DFT results

| Crystal | Space group | Case | Functional | Remark | Result |
|---|---|---|---|---|---|
| V_O in TiN(001)/a-Al2O3/TiN(001) with 5.2×10¹⁴ cm⁻² extra O | - | mixed Al/Ti site (2 Al, 1 Ti), 1.9 Å from the electrode's outermost plane at interface 1, 8.6×10¹³ cm⁻² | PBEsol | one site in one model | number of electrons the electrode gains from the defect, from Bader analysis 0.69 |
| quartz (silica) | P3221 | zinc incorporated on the silicon sublattice (Zn_Si), ground-state configuration in each charge state | HSE06 | not checked against measurements | relaxation volume at charge -1, Fermi level at the top of the valence band 12.1 Å3; relaxation volume in charge state -1 with the Fermi level at the conduction band minimum -4.7 Å3 |
| (01-12)-oriented InF3 surface | - | reaction In* + 3 F* + 2 Hacac(g) → In vacancy + InF(acac)2(g) + 2 HF(g) at a top In atom (originally bonded to 6 F), in-plane supercell area: 1.17 nm2 | HSE06-D3(BJ)//r2SCAN+rVV10 | r2SCAN+rVV10 missed its lab check on which materials etch | energy of the overall reaction per atom removed 3.56 eV |
| amorphous oxide of In and Ga in the atomic ratio 1:1 | - | O atom (neighbours Ga at 1.95 Å (which has 5 O), In at 2.11 Å (6 O), In at 2.16 Å (6 O)), pristine, quenched model 4, 1 eV broadening, energies calibrated against the measured ZnO peak | LAK with a full core hole on r2SCAN geometries | such values missed their lab check; a learned potential made the glass | leading-edge position of the O K-edge XAS at σ_abs = 0.25 Mb 531.61 eV; E_centroid (O K-edge XAS, 528–548 eV) 538.29 eV; energy of the 1st of 3 peaks in the oxygen K-edge X-ray absorption spectrum 533.9 eV; energy of the 2nd of 3 maxima in the oxygen K-edge X-ray absorption spectrum 538.4 eV; energy of the 3rd of 3 peaks in the O K-edge XAS spectrum 543.5 eV |
| Cu2Al3 | P-3m1 | antisite copper on the aluminum sublattice (Cu_Al), Al 1a site | LAK + defect scattering theory | not checked against measurements | direction-averaged residual resistivity per atomic percent in the dilute limit 4.77 μΩ cm per at.% |
| amorphous phase of In-Ga-Zn-O with 2:2:1 cation stoichiometry | - | O atom (bonded to 1 In and 2 Ga at 1.87 to 2.16 Å), defect-free, melt-quenched sample 1 | LAK on r2SCAN geometries | such values missed their lab check; a learned potential made the glass | electric quadrupole coupling constant C_Q of the O-17 nucleus 5.31 MHz |
| acetic acid adsorbed on fluorinated α-Al2O3(0001), with 15.3 bridging F per nm² | - | coverage 0.73 per nm², intact | r2SCAN+rVV10 | - | net Bader charge of the adsorbate 0.01 e; adsorbate-induced shift of the vacuum level -0.07 eV |
| bare Ru(0001) slab | - | reaction C4H9S* + H2O → BuSH + OH* at a full inhibitor layer of butanethiol (bound by BuSH → C4H9S* + ½ H2; 5.7 per nm²), in-plane cell area 1.57 nm², pressure of the gas 10 Pa | transition-state theory on rev-vdW-DF2//r2SCAN+rVV10 | r2SCAN+rVV10 missed its lab check on layers' densities and losses; a higher saddle may lie on the way | Arrhenius activation energy for reaction from the adsorbed state (250 °C) 0.93 eV; log10[k(250 °C)/s⁻¹] for the adsorbed precursor state reacting 2.6; log10(k_−1/s⁻¹) for the reverse step at 250 °C 12.8; log10 of the fraction of impinging molecules that react at 250 °C -16.9 |
| bare rutile SnO2(110) | - | reaction SiMe3(NMe2) → SiMe3* + NMe2* (dissociative adsorption), 1.29 nm² simulation cell | r2SCAN+rVV10 | sensitive to the slab's thickness | Bader partial charge of the reacting tin atom at the transition state 2.50 e; Bader partial charge of the reacting oxygen atom at the transition state -1.35 e; Bader partial charge of the reacting silicon atom at the transition state 2.92 e; Bader partial charge of the reacting nitrogen atom at the transition state -1.28 e |
| free pair of neutral rhenium and mercury atoms | - | lowest-energy electronic solution found, head-on encounter, energy as ECM | scalar-relativistic ωB97M-V | not checked against measurements | closest-approach distance at 300 eV 1.023 angstrom; closest-approach distance at 1000 eV 0.782 angstrom; closest-approach distance at 3000 eV 0.590 angstrom |
| α-arsenic triselenide | - | molybdenum at an interstitial site (Mo_i) | DD-RSH-CAM | - | distance between Mo and its nearest neighbor Se in the +3 charge state 2.57 angstrom; distance between Mo and its nearest neighbor Se in the +2 charge state 2.57 angstrom; distance between Mo and its nearest neighbor Se in the 0 charge state 2.45 angstrom; distance between Mo and its nearest neighbor Se in the -1 charge state 2.43 angstrom; distance between Mo and its nearest neighbor Se in the -2 charge state 2.50 angstrom |
| H* + Ta(CH3O)2* → CH3OH* + Ta(CH3O)* on Al-terminated Al3Ta(110) | - | - | harmonic transition-state theory on rev-vdW-DF2 | this method missed its lab check on barriers; the saddle is only one stage's, and another may be higher; DFT didn't follow the whole path | log10 of the forward reaction rate per site in s⁻¹ at unit coverages and 200 °C -3.2; log10 of the forward reaction rate per site in s⁻¹ at unit coverages and 300 °C -0.2; log10 of the forward reaction rate per site in s⁻¹ at unit coverages and 400 °C 1.9; log₁₀(k_−1/s⁻¹), reverse step, per site with θ = 1 for each reacting adsorbate, T = 300 °C 9.5 |
| Br atom transfer from adsorbed SiHBr3 to the Si-terminated TaSi2(10-12) surface, leaving SiHBr2* | - | - | RPBE//rev-vdW-DF2 | a lower path, on which other bonds change too, may exist; the reactant is unbound in this method, so this means little | ETS − EIS, with the adsorbed reactant as initial state 0.43 eV |
| zinc-blende GaP | F-43m | Zr on Ga's site, charge +1 | r²SCAN | - | radial distance R of the 4 nearest P atoms from Zr 2.51 angstrom; harmonic zirconium–phosphorus stretch constant for the 4 closest phosphorus atoms 9.1 eV/Å² |
| O_i in a-In-Ga-Zn-O (In:Ga:Zn = 3:2:1) | - | at a site where it rests at charge 0 as a peroxide ion, with O bonded to Ga at 1.93 Å, In at 2.28 Å, and O bonded to In at 2.25 Å, Fermi level at the conduction band minimum, against ½O2 | HSE06 (relaxed in HSE06) | a learned potential made the glass; not checked against measurements, and a related check on crystals missed; one site in one model; includes a lasting rearrangement of the glass | ΔEf (charge 0) 0.68 eV |
| the transition state of the gas-phase reaction MoCl5 + cyclo[OSiH2OSiH2OSiH2] → Mo(OSiH2OSiH2OSiH2Cl)Cl4 | - | doublet path; second reactant: a molecular model of a siloxane ring of three Si; surface modeled: silica | ωB97X-D3(BJ) | - | length of the breaking Mo–Cl bond 2.51 angstrom; Mayer bond order (MBO) of the Mo–Cl bond being broken 0.60; length of the breaking Si–O bond 2.01 angstrom; Mayer bond order (MBO) of the Si–O bond being broken 0.43; interatomic distance R(Mo-O) of the incipient bond 1.96 angstrom; Mayer bond order between the bond-forming Mo and O atoms 0.57 |
| reaction of MoOCl4 with H2O2 to form MoO(OOH)Cl3 and HCl in the gas phase | - | - | ωB97X-D3(BJ) | - | molar reaction entropy ΔrS at T = 298 K and p = 1 bar -22.1 J/(mol K); zero-point energy correction to the reaction enthalpy -6.2 kJ mol⁻¹ |
| rocksalt MgO with 4 Mg replaced by Be in a supercell of 16 formula units | - | one quasi-random cell, (111) film clamped to the lattice of TiN, space group P1, pseudocubic axes a ≤ b ≤ c | r2SCAN+rVV10 | not checked against measurements; for one orientation of the dopants; includes local shifts around the defects | site-averaged Mg polar displacement δa 0.048 angstrom; mean Mg polar displacement ⟨ub⟩ 0.055 angstrom; mean Mg polar displacement along the c axis 0.076 angstrom; ionic polarisation using formal charges 53.7 μC/cm2 |
| reaction MoO2F2(g) + 1/4 (CH3)3CNH2(g) → Mo(s) + CO2(g) + 1/4 NH3(g) + 2 HF(g) | - | - | RPBE//rev-vdW-DF2 | this method missed its lab check, putting depositions too far uphill | reaction energy from total electronic energies 1.91 eV; free energy change of the reaction at 200 °C, 1 bar of each gas 0.64 eV; free energy change of the reaction at 300 °C, 1 bar of each gas 0.39 eV; free energy change of the reaction at 400 °C, 1 bar of each gas 0.13 eV |
| Tl-doped InGaZnO4 (R3m, 11.1% of In sites substituted, 1.4×10²¹ cm⁻³) | - | gallium and zinc occupying different crystal layers, neutral dopant superlattice, r2SCAN cell parameters of the undoped host, SOC excluded | HSE06 on r2SCAN geometries | not checked against measurements | rms electron–impurity matrix element times supercell volume at momentum transfer 0.73 Å⁻¹, 1.51 eV from the band edge 130 eV Å³ |
| gas-phase reaction Mo(OiPr)6 → MoH(OiPr)5 + Me2CO | - | - | transition-state theory on ωB97M(2)//PBE0-D3(BJ) | not checked against measurements | log10 of the high-pressure-limit rate constant in s⁻¹ at 200 °C -7.3; log10 of the high-pressure-limit rate constant in s⁻¹ at 300 °C -3.7; log10 of the high-pressure-limit rate constant in s⁻¹ at 400 °C -1.2 |
| Pd at the Cu(111)/TaN(0001) coincidence interface with Ta-terminated WC-type TaN | - | one impurity atom per 0.66 nm², near-coincidence match of 4:3 surface cells, in-plane rotation 30°, misfit accommodated by straining TaN -0.6% and -0.6% | RPBE | the same calculation in r2SCAN missed its lab check; an idealized interface, with no sites tried inside the TaN; the conductor would break within itself first | Rice-Wang change in cleavage work per impurity atom (negative when embrittling), impurity left on the TaN side of the cleaved interface -0.75 eV |
| Si(001)(2×1)-H | - | band of the scissor of SiH2 bonded to two Si (2 modes per cell) at the reacting site before the step H* + H* → H2(g) (with one atom from each of two neighbouring top atoms that aren't dimerised (SiH-H and SiH-H); each site atom also has an outer H), slab model with a cell area of 2.4 nm² | r2SCAN+rVV10 | - | harmonic vibrational frequency of the band's lowest mode 902 cm⁻¹; max. harmonic freq. in the band 921 cm⁻¹; harmonic vibrational frequency for an electric field normal to the surface 921 cm⁻¹; harmonic frequency for in-plane polarization 902 cm⁻¹ |
| amorphous InGaZnO4 of low density (5.24 g/cm³) | - | O atom (neighbours Ga at 1.81 Å (which has 4 O), Zn at 1.87 Å (3 O), Zn at 1.98 Å (4 O)), defect-free, quenched sample 6 | LAK ΔSCF on r2SCAN geometries | not checked against measurements; a learned potential made the glass | ΔBE(O 1s) relative to the O mean in the defect-free film 0.23 eV |